Crystal, Symmetry, Theory, Volume per atom [Å³/atom]
C6GeSi5, P3m1, r2SCAN meta-GGA, 11.0